Calculated properties

We ran DFT (r2SCAN) on Mn$_3$Co$_4$Ga in P4/mmm and found that its volume per atom is 11.5 Å³/atom.